DFT results

formula  symmetry  system  functional  result
monoclinic Cr1 Ge6 Nb1 Ta4  P2/m, #10  -  HISS  mean atomic volume 18 Å³ per atom
monoclinic Ag1 As2 Na5 S8  Pm, #6  +1.5% uniaxial strain along [010]  GGA-PBEsol  E_strained − E_unstrained 0.435 meV/atom; axial stress under uniaxial loading (tensile positive) 0.452 GPa
tetragonal Ga2 Mg1 Mn1 Ru4  P4/mmm, #123  at 5 GPa  GGA-PBEsol  DOS near E_F (about ±0.2 eV) 0.809 states/eV per atom; near-E_F spin polarization 7.92 %; maximum atom-resolved spin moment 2.430 Bohr magnetons; MAE (positive for easy axis) 0.015 meV/atom; MAE density (easy axis if positive) 0.186 MJ/m³; orbital contribution to the magnetic moment of the most magnetic element 0.029 Bohr magnetons
NbSeS  P-3m1  P-3m1 order with 12% unlike pairs  r2SCAN+D3(BJ)  E_form -1.1 eV atom⁻¹